Computed values

Formula; Space group; Case; Method; Remark; ΔEf [eV]
cubic K2MoO4 (potassium molybdate); Fd-3m, no. 227; neutral V_Mo defect, 28-atom host supercell, chemical potentials taken from the elemental phases; r2SCAN; -; 17.11
rhombohedral ScInAl2O6; R3, no. 146; neutral V_Sc defect, 40-atom host supercell, chemical potentials taken from the elemental phases; PBEsol; -; 12.57
trigonal PtCuAl3; P3m1, no. 156; neutral Pt_i defect, 30-atom host supercell, chemical potentials taken from the elemental phases; LDA; doubtful: it includes the strain energy of another functional's geometry; -1.82
Zr3S4Se2; -; neutral V_Se defect in a sheet, 27-atom host supercell, chemical potentials taken from the elemental phases; PBEsol; doubtful; 2.52
wurtzite aluminum phosphide; -; neutral V_Al defect, 36-site supercell, μ_Al at the Al-rich limit; PBEsol; -; 5.03
rhombohedral ordered Si0.5Sn0.5; R-3m, no. 166; neutral V_Sn defect (next to 3 Si and 1 Sn), 32-site supercell, μ_Si at the Si-rich limit; PBEsol; doubtful; 3.20
corundum-type indium oxide; R-3c, no. 167; neutral V_O defect, 30-site supercell, μ_O at the O-rich limit; PBE; -; 3.63
Al2AsSb; R3m; neutral Sb-on-Al antisite (next to 1 As and 3 Sb), 28-atom cell, from the pure elements; revPBE+D3(BJ); doubtful: it includes the strain energy of another functional's geometry; 1.75
monoclinic ordered Ga0.6Al0.4As0.8Sb0.2; Cm, no. 8; neutral V_Al defect (next to 4 As), 30-atom host supercell, chemical potentials taken from the elemental phases; PBEsol; -; 3.33
tetragonal Ga2S2Te; I4_1md, no. 109; neutral V_S defect, 30-atom host supercell, chemical potentials taken from the elemental phases; BLYP; doubtful: it includes the strain energy of another functional's geometry; 1.77
monoclinic AgInI4; P2/m, no. 10; neutral H_i defect, 24-atom host supercell, chemical potentials taken from the elemental phases; PBE+D3(BJ); -; 1.03
tetragonal ordered In0.25Ga0.25Al0.5N; P-42m, no. 111; neutral V_In defect, 32-atom host supercell, chemical potentials taken from the elemental phases; LDA; doubtful: it includes the strain energy of another functional's geometry; 6.29